Crystal & Space group & Functional & Remark & net spin moment [μB/atom] \\
\hline
PdSc4Ge3O14 & R-3m, no. 166 & DFT (r2SCAN) & - & 0.00 \\
VRu3 & P2_1/m, no. 11 & DFT (r2SCAN) & - & 0.00 \\
Ti3Sn2B4 & P-3m1, no. 164 & DFT (r2SCAN) & - & 0.00 \\
LaPd5Si & P4/mmm, no. 123 & DFT (r2SCAN) & - & 0.00 \\
BaGd4Si3O13 & P6_3, no. 173 & DFT (r2SCAN) & the magnetic order is undecided & 0.00 \\
Ba4Sn2RuO10 & I4/mmm, no. 139 & DFT (r2SCAN) & the magnetic order is undecided & 0.12 \\
Ga7AlP8 & F-43m, no. 216 & r2SCAN+rVV10 & - & 0.00 \\
AgCu4I5 & I-4, no. 82 & DFT (r2SCAN) & - & 0.00 \\
Cs8PbSn7I8O48 & P312, no. 149 & r2SCANh & - & 0.00 \\
Cu(NO3)2 & P2_1/c, no. 14 & r2SCAN+rVV10 & the magnetic order is undecided & 0.11 \\
SrHgS2 & Pnnm, no. 58 & DFT (r2SCAN) & - & 0.00 \\
CaHf31C16N16 & R3m, no. 160 & DFT (r2SCAN) & - & 0.00 \\